First-principles data

Calculations on the etch step (*O)SiF3 + MeOH(g) → *OH + SiF3(OCH3)(g) (MeOH breaking the last Si-O back bond; once the site has reacted with 1 HF) on (0001)-oriented α-quartz (SiO<sub>2</sub>) with 9.7 × 10¹⁴ geminal surface hydroxyls per cm² (1.44 nm² cell) with r2SCAN+rVV10 yield a d(O–H) of the new bond in the product of 0.97 Å.